First-principles data

CdZn2Se2Te in P3m1; PET-OMAD-S+D3(BJ) (machine-learned potential) (remark: without LO-TO splitting); highest phonon wavenumber at q = 0 (without LO–TO splitting) 235 1/cm
BaGeAs in P-6m2; MACE-MPA-0 (machine-learned potential) (remark: without LO-TO splitting); highest phonon wavenumber at q = 0 (without LO–TO splitting) 136 1/cm
CsInVCl6 in P312; MACE-MPA-0 (machine-learned potential) (remark: not the ground state; without LO-TO splitting); highest phonon wavenumber at q = 0 (without LO–TO splitting) 257 1/cm
Sc2ZrAl6 in P6/mmm; PET-MAD-S 1.6 (machine-learned potential) (remark: without LO-TO splitting); highest phonon wavenumber at q = 0 (without LO–TO splitting) 403 1/cm
SrAuP in P-6m2; DFT (PBEsol) (remark: without LO-TO splitting); highest phonon wavenumber at q = 0 (without LO–TO splitting) 238 1/cm
V2Pt3 in I4/mmm; MACE-MPA-0 (machine-learned potential) (remark: without LO-TO splitting); highest phonon wavenumber at q = 0 (without LO–TO splitting) 266 1/cm
Sb2OS2 in Cmc21; WC (remark: doubtful: it relaxed to a cell whose proportions differ from the given one's by over 8%; without LO-TO splitting); highest phonon wavenumber at q = 0 (without LO–TO splitting) 443 1/cm
Ag2Cu5 in R-3m; MACE-MPA-0 (machine-learned potential) (remark: without LO-TO splitting); highest phonon wavenumber at q = 0 (without LO–TO splitting) 233 1/cm
HfTi4N5 in Immm; DFT (PBEsol) (remark: without LO-TO splitting); highest phonon wavenumber at q = 0 (without LO–TO splitting) 616 1/cm
Ba3IrO7 in P4/mbm; DFT (PBEsol) (remark: without LO-TO splitting); highest phonon wavenumber at q = 0 (without LO–TO splitting) 732 1/cm
HfGeO4 in P-42_1m; DFT (PBEsol) (remark: without LO-TO splitting); highest phonon wavenumber at q = 0 (without LO–TO splitting) 803 1/cm
PtIn5 in I4/mcm; DFT (PBEsol) (remark: without LO-TO splitting); highest phonon wavenumber at q = 0 (without LO–TO splitting) 179 1/cm